DFT results

## NiPt in Pm-3m, #221, at 1.5 GPa
r²SCAN results
DOS near E_F (about ±0.2 eV): 1.501 states/eV per atom
average Fermi velocity: 3.532 10⁵ m/s

## NbNi3 in Pmmn, #59, -1.2% biaxial strain in the (010) plane
vdW-DF-cx results
DOS near E_F (about ±0.2 eV): 0.666 states/eV per atom
energy difference ΔE with respect to the unstrained lattice: 5.231 meV per atom
half-trace of the in-plane stress tensor (compression negative): -5.875 GPa

## Zr2FeCo3 in R-3m, #166
r²SCAN results
DOS near E_F (about ±0.2 eV): 0.908 states/eV per atom
electron spin polarization in an energy window around E_F: -16.46 %
maximum spin magnetic moment on a single atom: 2.545 μ_B

## YScSb4 in Amm2, #38, at 0.5 GPa
PBE results
DOS near E_F (about ±0.2 eV): 0.541 states/eV per atom

## ψ-Au3In2
r²SCAN results
DOS near E_F (about ±0.2 eV): 0.268 states/eV per atom

## CaCd2 in I4/mmm, #139
PBE results
DOS near E_F (about ±0.2 eV): 0.426 states/eV per atom

## CoAu2Cu in C2/m, +1% biaxial strain in the (100) plane
PBEsol results
DOS near E_F (about ±0.2 eV): 1.029 states/eV per atom
average Fermi velocity: 2.623 10⁵ m/s
electron spin polarization in an energy window around E_F: -72.69 %
maximum spin magnetic moment on a single atom: 1.709 μ_B
energy difference ΔE with respect to the unstrained lattice: 2.292 meV per atom
half-trace of the in-plane stress tensor (compression negative): 2.581 GPa

## 9R Li in R-3m, +2% uniaxial strain along [0001], other dimensions held
LDA results
DOS near E_F (about ±0.2 eV): 0.501 states/eV per atom
average Fermi velocity: 7.647 10⁵ m/s

## SnGe9 in Imm2, #44, +1.6% uniaxial strain along [001], other dimensions held
PBEsol results
DOS near E_F (about ±0.2 eV): 0.038 states/eV per atom
energy difference ΔE with respect to the unstrained lattice: 1.744 meV per atom
uniaxial tensile stress (negative in compression): 1.648 GPa

## CuGa2SnN4 in P-6m2, #187
PBE results
DOS near E_F (about ±0.2 eV): 0.204 states/eV per atom

## InAl in R-3m, #166
r²SCAN results
remark: doubtful: the k-mesh, or the interpolation on it, may be too coarse
DOS near E_F (about ±0.2 eV): 0.418 states/eV per atom
average Fermi velocity: 14.27 10⁵ m/s

## CoNi2Si6 in P-3m1, #164
LDA results
DOS near E_F (about ±0.2 eV): 0.166 states/eV per atom